DFT results

La₅Ga (space group #12) by r²SCAN → resistivity–mean free path product along the worst axis 24.5 ×10⁻¹⁶ Ω m², transport spin polarization Pt 4 %
C₁₀H₁₂O₃ (space group #4) by r²SCAN+rVV10 → hull distance 178 meV per atom, cohesive energy of the solid 4.83 eV atom⁻¹, density ρ 1.43 g cm⁻³